When O interstitial in amorphous In-Ga-Zn-O (In:Ga:Zn = 4:1:1) (Fermi level at the conduction band minimum, against ½O2) is calculated with DFT (r2SCAN) (remark: a learned potential made the glass; not checked against measurements, and a related check on crystals missed), the σ of the defect formation energy E^f over all sampled sites for q = 0 is 0.26 eV and the σ of the defect formation energy E^f over all sampled sites for q = -2 is 0.36 eV.
When interstitial fluorine in low-density amorphous InGaZnO$_4$ (5.53 g/cm³) (Fermi level at the conduction band minimum, against ½F2) is calculated with DFT (r2SCAN) (remark: a learned potential made the glass; not checked against measurements), the σ of the defect formation energy E^f over all sampled sites for q = -1 is 0.25 eV.
We ran DD-PBE0 on H interstitial in amorphous In-Zn-O (In:Zn = 1:2) (Fermi level at the conduction band minimum, against ½H2) (remark: a learned potential made the glass; not checked against measurements) and found that its σ of the defect formation energy E^f over all sampled sites for q = +1 is 0.22 eV.
We ran DFT (r2SCAN) on amorphous In$_2$O$_3$ containing an H_i defect (Fermi level at the conduction band minimum, against ½H2) (remark: a learned potential made the glass; not checked against measurements; some of its traps are shallow in r2SCAN, and may ionise in a larger cell) and found that its σ of the defect formation energy E^f over all sampled sites for q = -1 is 0.48 eV.
When H interstitial in amorphous Ga-Zn-O (Ga:Zn = 2:1) (Fermi level at the conduction band minimum, against ½H2) is calculated with HISS (remark: a learned potential made the glass; not checked against measurements), the σ of the defect formation energy E^f over all sampled sites for q = +1 is 0.28 eV, the σ of the defect formation energy E^f over all sampled sites for q = -1 is 0.41 eV and the standard deviation of the formation energy over sites in charge state -1 (only hydride configurations counted for charge -1) is 0.38 eV.
We ran DFT (r2SCAN) on H_O (one H on an O site) in amorphous In-Sn-Zn oxide with In:Sn:Zn = 3:1:2 (Fermi level at the conduction band minimum, against ½O2 and ½H2) (remark: a learned potential made the glass; not checked against measurements; some of its traps are shallow in r2SCAN, and may ionise in a larger cell) and found that its σ of the defect formation energy E^f over all sampled sites for q = -1 is 0.87 eV.
When H_O (one H on an O site) in amorphous In-Ga-Zn oxide with In:Ga:Zn = 4:2:3 (Fermi level at the conduction band minimum, against ½O2 and ½H2) is calculated with HISS (remark: a learned potential made the glass; not checked against measurements; some of its traps are shallow in r2SCAN, and may ionise in a larger cell), the σ of the defect formation energy E^f over all sampled sites for q = -1 is 0.50 eV.
We ran HSE06 (relaxed in HSE06) on a substitutional chlorine impurity (Cl_O) in an amorphous oxide of In and Zn in the atomic ratio 1:3 (Fermi level at the conduction band minimum, against ½Cl2 and ½O2) (remark: a learned potential made the glass; not checked against measurements; some sites trap no further electrons) and found that its σ of the defect formation energy E^f over all sampled sites for q = +1 is 0.48 eV.
When interstitial H in amorphous In-Ga-Zn oxide (In:Ga:Zn = 3:2:1) (Fermi level at the conduction band minimum, against ½H2) is calculated with HISS (remark: a learned potential made the glass; not checked against measurements; some of its traps are shallow in r2SCAN, and may ionise in a larger cell), the σ of the defect formation energy E^f over all sampled sites for q = -1 is 0.43 eV.
When a substitutional chlorine impurity (Cl_O) in an amorphous oxide of In and Ga in the atomic ratio 1:1 (Fermi level at the conduction band minimum, against ½Cl2 and ½O2) is calculated with HISS (remark: a learned potential made the glass; not checked against measurements; some of its traps are shallow in r2SCAN, and may ionise in a larger cell), the σ of the defect formation energy E^f over all sampled sites for q = -1 is 0.64 eV.
We ran hybrid DFT (HSE06) on O-vacancy defect in a-In-Ga-Zn-O of metal composition In:Ga:Zn = 1:4:1 (atomic) (Fermi level at the conduction band minimum, against ½O2) (remark: a learned potential made the glass; not checked against measurements) and found that its σ of the defect formation energy E^f over all sampled sites for q = +2 is 0.67 eV.
We ran DFT (r2SCAN) on an O vacancy that has trapped two H in amorphous In–Ga–Zn oxide of composition In:Ga:Zn = 5:1:6 (Fermi level at the conduction band minimum, against ½O2 and ½H2) (remark: a learned potential made the glass; not checked against measurements; some of its traps are shallow in r2SCAN, and may ionise in a larger cell) and found that its σ of the defect formation energy E^f over all sampled sites for q = 0 is 0.28 eV.
When an O vacancy holding two H in amorphous Ga-Zn oxide (Ga:Zn = 1:2) (Fermi level at the conduction band minimum, against ½O2 and ½H2) is calculated with HSE06 (relaxed in HSE06) (remark: a learned potential made the glass; not checked against measurements), the σ of the defect formation energy E^f over all sampled sites for q = +2 is 0.62 eV and the σ of the defect formation energy E^f over all sampled sites for q = 0 is 0.39 eV.
We ran HSE06 (relaxed in HSE06) on H_O (one H on an O site) in amorphous In-Ga-Zn oxide with In:Ga:Zn = 5:1:3 (Fermi level at the conduction band minimum, against ½O2 and ½H2) (remark: a learned potential made the glass; not checked against measurements) and found that its σ of the defect formation energy E^f over all sampled sites for q = +1 is 0.38 eV.
We ran HISS on chlorine incorporated in place of oxygen in an amorphous oxide of In, Ga and Zn in the atomic ratio 1:3:2 (Fermi level at the conduction band minimum, against ½Cl2 and ½O2) (remark: a learned potential made the glass; not checked against measurements) and found that its σ of the defect formation energy E^f over all sampled sites for q = +1 is 0.32 eV.
We ran hybrid DFT (HSE06) on Cl on O's site in amorphous In-Ga-Zn oxide (In:Ga:Zn = 1:2:1) (Fermi level at the conduction band minimum, against ½Cl2 and ½O2) (remark: a learned potential made the glass; not checked against measurements; some of its traps are shallow in r2SCAN, and may ionise in a larger cell) and found that its σ of the defect formation energy E^f over all sampled sites for q = -1 is 0.59 eV.
When F interstitial in amorphous In-Ga-Zn-O (In:Ga:Zn = 3:1:2) (Fermi level at the conduction band minimum, against ½F2) is calculated with DFT (r2SCAN) (remark: a learned potential made the glass; not checked against measurements), the σ of the defect formation energy E^f over all sampled sites for q = -1 is 0.27 eV.
When chlorine incorporated in place of oxygen in an amorphous oxide of In, Ga and Zn in the atomic ratio 10:1:1 (Fermi level at the conduction band minimum, against ½Cl2 and ½O2) is calculated with HISS (remark: a learned potential made the glass; not checked against measurements; the sites that gave a value needn't be typical; some sites trap no further electrons; some of its traps are shallow in r2SCAN, and may ionise in a larger cell), the σ of the defect formation energy E^f over all sampled sites for q = -1 is 0.49 eV.
When the V_O+H complex in a-InZnO with In:Zn = 1:1 (Fermi level at the conduction band minimum, against ½O2 and ½H2) is calculated with DFT (r2SCAN) (remark: a learned potential made the glass; not checked against measurements; some of its traps are shallow in r2SCAN, and may ionise in a larger cell), the σ of the defect formation energy E^f over all sampled sites for q = -1 is 0.73 eV.
We ran HSE06 (relaxed in HSE06) on chlorine incorporated in place of oxygen in an amorphous oxide of In, Ga and Zn in the atomic ratio 1:3:6 (Fermi level at the conduction band minimum, against ½Cl2 and ½O2) (remark: a learned potential made the glass; not checked against measurements; some of its traps are shallow in r2SCAN, and may ionise in a larger cell) and found that its σ of the defect formation energy E^f over all sampled sites for q = -1 is 1 eV.
We ran DFT (r2SCAN) on chlorine incorporated in place of oxygen in an amorphous oxide of In, Ga and Zn in the atomic ratio 2:1:2 (Fermi level at the conduction band minimum, against ½Cl2 and ½O2) (remark: a learned potential made the glass; not checked against measurements) and found that its σ of the defect formation energy E^f over all sampled sites for q = +1 is 0.42 eV.
When fluorine incorporated in place of oxygen in an amorphous oxide of In, Ga and Zn in the atomic ratio 2:3:1 (Fermi level at the conduction band minimum, against ½F2 and ½O2) is calculated with DFT (r2SCAN) (remark: a learned potential made the glass; not checked against measurements; some of its traps are shallow in r2SCAN, and may ionise in a larger cell), the σ of the defect formation energy E^f over all sampled sites for q = -1 is 0.69 eV.
When N on O's site in amorphous In-Ga-Zn oxide (In:Ga:Zn = 2:1:1) (Fermi level at the conduction band minimum, against ½N2 and ½O2) is calculated with HISS (remark: a learned potential made the glass; not checked against measurements, and a related check on crystals missed), the σ of the defect formation energy E^f over all sampled sites for q = +1 is 0.49 eV and the σ of the defect formation energy E^f over all sampled sites for q = -1 is 0.31 eV.
We ran HSE06 (relaxed in HSE06) on O interstitial in amorphous In-Ga-O (In:Ga = 2:1) (Fermi level at the conduction band minimum, against ½O2) (remark: a learned potential made the glass; not checked against measurements, and a related check on crystals missed) and found that its σ of the defect formation energy E^f over all sampled sites for q = 0 is 0.22 eV, its σ of the defect formation energy E^f over all sampled sites for q = -1 is 0.25 eV and its σ of the defect formation energy E^f over all sampled sites for q = -2 is 0.34 eV.
When Cl interstitial in amorphous In-Ga-Zn-O (In:Ga:Zn = 1:1:4) (Fermi level at the conduction band minimum, against ½Cl2) is calculated with hybrid DFT (HSE06) (remark: a learned potential made the glass; not checked against measurements), the σ of the defect formation energy E^f over all sampled sites for q = -1 is 0.29 eV.
When Cl interstitial in amorphous In-Ga-O (In:Ga = 1:5) (Fermi level at the conduction band minimum, against ½Cl2) is calculated with DD-PBE0 (remark: a learned potential made the glass; not checked against measurements), the σ of the defect formation energy E^f over all sampled sites for q = -1 is 0.39 eV.
When nitrogen incorporated in place of oxygen in an amorphous oxide of In, Ga and Zn in the atomic ratio 2:1:3 (Fermi level at the conduction band minimum, against ½N2 and ½O2) is calculated with hybrid DFT (HSE06) (remark: a learned potential made the glass; not checked against measurements, and a related check on crystals missed; a single hole may be bound too weakly), the σ of the defect formation energy E^f over all sampled sites for q = 0 is 0.20 eV.
When a substitutional chlorine impurity (Cl_O) in an amorphous oxide of Ga and Zn in the atomic ratio 1:5 (Fermi level at the conduction band minimum, against ½Cl2 and ½O2) is calculated with HISS (remark: a learned potential made the glass; not checked against measurements), the σ of the defect formation energy E^f over all sampled sites for q = +1 is 0.74 eV.
When nitrogen incorporated in place of oxygen in an amorphous oxide of In, Ga and Zn in the atomic ratio 3:1:1 (Fermi level at the conduction band minimum, against ½N2 and ½O2) is calculated with DFT (r2SCAN) (remark: a learned potential made the glass; not checked against measurements, and a related check on crystals missed), the σ of the defect formation energy E^f over all sampled sites for q = +1 is 0.50 eV and the σ of the defect formation energy E^f over all sampled sites for q = -1 is 0.21 eV.
When a substitutional fluorine impurity (F_O) in an amorphous oxide of In and Ga in the atomic ratio 1:2 (Fermi level at the conduction band minimum, against ½F2 and ½O2) is calculated with DD-PBE0 (remark: a learned potential made the glass; not checked against measurements; some sites trap no further electrons; some of its traps are shallow in r2SCAN, and may ionise in a larger cell), the σ of the defect formation energy E^f over all sampled sites for q = -1 is 0.67 eV.
When fluorine incorporated in place of oxygen in an amorphous oxide of In, Ga and Zn in the atomic ratio 2:2:1 (Fermi level at the conduction band minimum, against ½F2 and ½O2) is calculated with HISS (remark: a learned potential made the glass; not checked against measurements; some sites trap no further electrons; some of its traps are shallow in r2SCAN, and may ionise in a larger cell), the σ of the defect formation energy E^f over all sampled sites for q = -1 is 0.46 eV.